DFT results

Compound, System, Theory, Remark, Shortest bond from adsorbate H to surface Ru [Å]
"AlH3(NMe3) adsorbed on Ru(0001), with a quarter layer of O in hcp hollows (2×2)", 0.99 intact molecules per nm², vdW-DF2, "at best metastable, as a reacted form is lower in r2SCAN+rVV10", 1.76